Task: estimate the r2SCAN+rVV10 result for AlCdAsSe in R3m, #160.
Answer: B0 65 GPa

Q: What does r2SCAN give for Hf3CoPd2Al3 in P-62m?
A: The Vzz at the Al nucleus is 0.48 ×10²¹ V/m², the Al-site field-gradient asymmetry parameter is 0.80, the magnitude of e²qQ/h at the Al site is 1.72 MHz and the frequency of the uppermost Al NQR line is 0.469 MHz.

Q: What does r2SCAN+rVV10 shifted to the HSE06 gap give for Cs2YbBr2F2 in I4/mmm?
A: The lowest photon energy with direct absorption coefficient α_dir ≥ 1 μm⁻¹ is 4.12 eV, the calculated E_onset − Eg is 1.22 eV, the lowest photon energy with direct absorption coefficient α_dir ≥ 10 μm⁻¹ is 4.25 eV, the linear absorption coefficient (direct transitions, 589 nm) is 0.00 per μm and the ideal solar cell efficiency for a 0.5 μm thick absorber with direct absorption only is 1.1 %.

Task: estimate the r2SCAN result for Ru2TaSc in Pmma, #51.
Answer: interband contribution to ε2 at 0.5 eV 28, interband contribution to ε2 at 0.75 eV 30, interband contribution to ε2 at 1 eV 27, interband contribution to ε2 at 1.25 eV 24, interband contribution to ε2 at 1.5 eV 25 and interband contribution to ε2 at 2 eV 26

Task: estimate the r2SCAN+rVV10 result for C9H11N3O2 in Cc.
Answer: single-crystal elastic constant C46 -5.7 GPa

Q: What does r2SCAN give for BiSn2Ag7Mg2 in Cmmm, #65?
A: The number of electrons in occupied 6s states per Bi atom is 1.9, the band center ε_6s − EF of occupied Bi states is -11.10 eV, the number of electrons in occupied 6p states per Bi atom is 3.7 and the band center ε_6p − EF of occupied Bi states is -3.31 eV.

Q: What does r2SCAN give for La3Pt2Ga4 in C2/m?
A: The intraband plasma frequency is 2.67 eV, the r.m.s. Fermi speed is 4.19 ×10⁵ m/s, the product of resistivity and mean free path is 31.3 ×10⁻¹⁶ Ω m², the minimum plasma frequency is 1.85 eV, the ωp,max is 3.53 eV and the resistivity × MFP along the best axis is 19.3 ×10⁻¹⁶ Ω m².

Q: What does r2SCAN give for Ir7Rh in Fm-3m, #225?
A: The average net Bader charge per Rh atom is 0.17 e and the average net Bader charge per Ir atom is -0.02 e.

Q: What does r2SCAN give for Ca2PdGa6 in C2/m?
A: The density of states at the Fermi energy is 0.32 per eV per atom.

Q: What does r2SCAN give for AlBaSiH in P3m1, #156?
A: The shear modulus is 41.6 GPa, the Young's modulus is 99.1 GPa, the Poisson's ratio (μ) is 0.19, the density is 3.78 g/cm³, the bulk modulus (K) is 51.0 GPa and the AU is 0.80.

Q: What does r2SCAN give for Ba5Ru2O10 in C2221?
A: The B0 is 85 GPa.

Task: estimate the r2SCAN result for Mg3Y2 in P4/mmm, #123.
Answer: real dielectric function ε1(633 nm) -8.2 and imaginary dielectric function ε2(633 nm) 16

Q: What does r2SCAN give for BaAu4Ge2 in C2/m?
A: The average volume per atom is 23 A^3/atom.

Task: estimate the r2SCAN+rVV10 result for VSr2S4 in P21/m, #11.
Answer: hydrostatic pressure coefficient of the energy gap -32.0 meV/GPa, calculated band gap volume deformation potential 1.17 eV, calculated direct-gap volume deformation potential aV 0.43 eV, normalized volume derivative of the magnetic moment, (V/M)(dM/dV) 0.39 and bulk modulus (K) 36.5 GPa

Task: estimate the r2SCAN result for SrRuIrP2 in I-4m2.
Answer: average volume of strontium atoms by Bader partitioning 18.7 Å3, average volume of ruthenium atoms by Bader partitioning 16.7 Å3, average volume of iridium atoms by Bader partitioning 19.6 Å3 and average volume of phosphorus atoms by Bader partitioning 19.2 Å3

Q: What does r2SCAN+rVV10 give for Y3Se2S2 in C2/m, #12?
A: The interband contribution to ε2 at 0.5 eV is 5.7, the interband contribution to ε2 at 0.75 eV is 3.4, the interband contribution to ε2 at 1 eV is 3.2, the interband contribution to ε2 at 1.25 eV is 2.2, the interband contribution to ε2 at 1.5 eV is 0.95 and the interband contribution to ε2 at 2 eV is 0.61.

Task: estimate the r2SCAN result for CuPdTiZr in P4mm, #99.
Answer: average volume of zirconium atoms by Bader partitioning 18.3 Å3, average volume of titanium atoms by Bader partitioning 12.4 Å3, average volume of palladium atoms by Bader partitioning 19.7 Å3 and average volume of copper atoms by Bader partitioning 15.3 Å3

Task: estimate the r2SCAN shifted to the HSE06 gap result for Rb3(SO4)F in I4/mcm.
Answer: refractive index in the long-wavelength limit 1.53, high-frequency dielectric constant ε∞ 2.35, index of refraction at 589 nm 1.54, Δn(λ → ∞) 0.003, Δn at 589 nm 0.004 and Abbe coefficient 86

Q: What does r2SCAN+rVV10 give for TlCuPtCl6 in P312?
A: The average volume per atom is 26 A^3/atom.

Task: estimate the r2SCAN result for CuSiF6 in P-1, #2.
Answer: separation of the two highest valence bands in the VBM spin channel 0.87 eV and ΔE to VB top of opposite spin 0.85 eV

Q: What does r2SCAN+rVV10 give for NaBr·2H2O in P21/c, #14?
A: The electron effective mass along [010] is 0.42 m₀, the electron effective mass in a direction tilted 12 degrees from the perpendicular to the ab plane is 0.43 m₀ and the effective electron mass at 12° to the a direction is 0.45 m₀.

Q: What does r2SCAN give for Sc2Pr2BaO7 in P42/mnm, #136?
A: The in-plane (ab) electron effective mass is 0.57 m₀ and the effective electron mass in the c direction is 15 m₀.

Task: estimate the r2SCAN shifted to the HSE06 gap result for BiNa2IO6 in P21/c, #14.
Answer: refractive index at 589 nm for light polarized at 21° to a 2.16, n (λ = 589 nm, E at 56° to c) 2.17 and refractive index at 589 nm for light polarized along b 2.18

Q: What does r2SCAN give for InYb in Pm-3m, #221?
A: The density of states at the Fermi energy is 0.77 per eV per atom.

Task: estimate the r2SCAN result for AgPt3B in P-6m2, #187.
Answer: average net Bader charge per Pt atom -0.30 e, average net Bader charge per Ag atom 0.38 e and average net Bader charge per B atom 0.54 e

Q: What does r2SCAN+U give for Mo2NbO6 in P42nm, #102?
A: The density is 5.94 g/cm³.

Task: estimate the r2SCAN result for LiMnHfS4 in Imma.
Answer: electron effective mass along the a axis 0.59 m₀, effective electron mass in the c direction 0.95 m₀ and electron effective mass along [010] 2.7 m₀

Task: estimate the r2SCAN result for Sc6AuSe5 in C2/m, #12.
Answer: average volume of gold atoms by Bader partitioning 33.2 Å3, average volume of scandium atoms by Bader partitioning 11.4 Å3 and average volume of selenium atoms by Bader partitioning 29.5 Å3

Task: estimate the r2SCAN+rVV10 result for C10H13NaO9 in P-1.
Answer: heat of formation -0.7 eV/atom

Q: What does r2SCAN+rVV10 give for BiGaBa2O in P21/m, #11?
A: The single-crystal elastic constant C11 is 59.3 GPa, the single-crystal elastic constant C12 is 16.9 GPa, the single-crystal elastic constant C13 is 21.2 GPa, the single-crystal elastic constant C22 is 69.4 GPa, the single-crystal elastic constant C23 is 33.4 GPa and the single-crystal elastic constant C33 is 60.1 GPa.

Q: What does r2SCAN+rVV10 give for Cs2TlBiBr6 in P21/c?
A: The occupied Bi 6s band center relative to the valence band maximum is -10.16 eV, the number of electrons in occupied 6p states per Bi atom is 2.0, the number of electrons in occupied 4p states per Br atom is 5.5 and the occupied Br 4p band center relative to the valence band maximum is -2.18 eV.

Q: What does r2SCAN give for MnTi5Sb2 in I4/mcm, #140?
A: The local magnetic moment on Mn is 2.62 Bohr magnetons.